Calculated properties

Li on Zn's site in MgZnSe2 (Pmn21) was studied in DD-RSH-CAM (remark: further charges may be stable), where its (1+/0) CTL above the VBM equals 0.47 eV, its (1+/0) CTL below the CBM equals 3.30 eV, its (0/1−) CTL above the VBM equals 0.61 eV and its (0/1−) CTL below the CBM equals 3.16 eV.
Within PBE0, Si on Hf's site in HfZrO4 (Pc) (an ordered alloy) (remark: some electrons of Si_Hf(-2) may be the host's own) is found to have a (1−/2−) CTL above the VBM of 5.36 eV.
Within r2SCAN+rVV10 with HSE06 band edges, antisite Te on the Cd sublattice in tetragonal ordered Cd0.75Zn0.25Te (I-42m) (Wyckoff 4d, x = 0, y = 0.5, z = 0.25) is found to have a (1−/2−) CTL above the VBM of 1.50 eV and a (1−/2−) CTL below the CBM of 0.21 eV.
Within HSE06 hybrid DFT, substitutional Si on the N site in triclinic Zr2ON2 (P1) (Wyck. 1a, frac. coords. 0.49 0.8 0.52) (remark: further charges may be stable) is found to have a (3+/1+) CTL above the VBM of 1.93 eV, a (3+/1+) CTL below the CBM of 0.72 eV, a (1+/0) CTL above the VBM of 2.63 eV and a (1+/0) CTL below the CBM of 0.02 eV.
Within r2SCAN with HSE06 band edges, substitutional Sn on the Bi site in monazite-type bismuth phosphate (P21/c) is found to have a (1+/1−) CTL above the VBM of 2.49 eV and a (1+/1−) CTL below the CBM of 2.84 eV.
Within r2SCAN with HSE06 band edges, interstitial Ca in tetragonal tricalcium aluminate (I4/mmm) (remark: further charges may be stable) is found to have a (2+/1+) CTL above the VBM of 3.31 eV, a (2+/1+) CTL below the CBM of 0.90 eV, a (1+/0) CTL above the VBM of 3.75 eV and a (1+/0) CTL below the CBM of 0.46 eV.
Within DD-RSH-CAM, substitutional N on the O site in tetragonal strontium lanthanum gallate (I4mm) (on the 4b lattice site at 0, 0.5, 0.15) (remark: further charges may be stable) is found to have a (3+/2+) CTL above the VBM of 2.13 eV, a (3+/2+) CTL below the CBM of 3.80 eV, a (2+/1+) CTL above the VBM of 2.39 eV, a (2+/1+) CTL below the CBM of 3.54 eV, a (1+/0) CTL above the VBM of 2.50 eV and a (1+/0) CTL below the CBM of 3.42 eV.
Within HSE06 hybrid DFT, substitutional F on the O site in orthorhombic BaNO3Cl (Pnma) (8d site (0.07, 0.55, 0.35)) (remark: further charges may be stable) is found to have a (1+/0) CTL above the VBM of 1.42 eV, a (1+/0) CTL below the CBM of 3.47 eV, a (0/1−) CTL above the VBM of 1.96 eV and a (0/1−) CTL below the CBM of 2.93 eV.